Computed values

- CaAgP (calcium silver phosphide) (P-62m), C dopant on a P site, 1a position (0, 0, 0), optimal growth conditions for forming this defect: r2SCAN with HSE06 band edges formation energy with Fermi level at valence band top (charge 0) 3.42 eV, formation energy with Fermi level at valence band top (charge -1) 3.44 eV
- Er2Rh3Si (R-3m), (01-12) surface, ending in half a plane of RhSi over Er: r2SCAN meta-GGA tensile surface stress averaged over directions 2.4 N/m
- LiBa₂Cu₃O₆ (lithium barium copper oxide) (Fmmm), (111) surface plane, outermost layer O, subsurface LiCu₂O₃: r2SCAN meta-GGA surface energy 0.66 J/m²
- Hf₂ZrN₄ (hafnium zirconium nitride) (Cmcm), (130) surface plane, outermost layer N, subsurface Zr: r2SCAN meta-GGA outer atoms move out from slab middle (N) 0.04 Å
- EuAl2 (Fd-3m), (111) surface, ending in half a plane of Al over Eu: r2SCAN meta-GGA moment within spheres of topmost atoms (Eu) 6.95 μB
- PrNi2P2 (I4/mmm), (001) surface, ending in half a plane of Pr over P: r2SCAN meta-GGA outer atoms move out from slab middle (Pr) -0.22 Å
- carbon (C) (Fd-3m), interstitial N: DD-RSH-CAM zero phonon line (hole capture at charge -1) 4.22 eV, relaxation energy (hole capture at charge -1) 0.07 eV, emission peak if radiative (hole capture at charge -1) 4.15 eV, emission width at 300 K (hole capture at charge -1) 0.14 eV
- TiSn₇O₁₆ (titanium tin oxide) (Immm), Al dopant on a Ti site, under the most favorable growth conditions for the defect: r2SCAN with HSE06 band edges (remark: further charges may be stable) formation energy with Fermi level at valence band top (charge 0) 1.70 eV, formation energy with Fermi level at valence band top (charge -1) 2.63 eV